1. La₂Pt₄Ge₃Si (P-4m2): DFT (r2SCAN) interband ε2 (3 eV) 8.8, interband ε2 (5 eV) 8.7
2. Ag₃Au₈In (P2/m): DFT (r2SCAN) interband ε2 (3 eV) 7.6, interband ε2 (5 eV) 4.3
3. LaYCuSi₃ (Fmmm): DFT (r2SCAN) interband ε2 (0.5 eV) 50, interband ε2 (0.75 eV) 19, interband ε2 (1 eV) 19, interband ε2 (1.25 eV) 22, interband ε2 (1.5 eV) 23, interband ε2 (2 eV) 20
4. Ba₂AuGe₃ (Fmmm): DFT (r2SCAN) interband ε2 (0.5 eV) 23, interband ε2 (0.75 eV) 32, interband ε2 (1 eV) 20, interband ε2 (1.25 eV) 15, interband ε2 (1.5 eV) 14, interband ε2 (2 eV) 15